How well do first-principles methods describe cyclohexaselenium (Se)?

Band gap: calculated: PBEsol+D3+SOC 1.38 eV; LDA 0.66 eV; DD-PBE0 2.32 eV; rVV10 0.93 eV; DD-r²SCANH 2.30 eV; GLLB-SC 2.62 eV; vdW-DF3-opt2 0.94 eV; rSCAN 1.74 eV; HSE06+D3 2.42 eV; LDA (VWN) 1.35 eV | measured: 1.9 eV (rhombohedral (Se6 rings))
Density: calculated: HSE06+D3 4.424 g/cm³ | measured: 4.71 g/cm³ (rhombohedral Se6)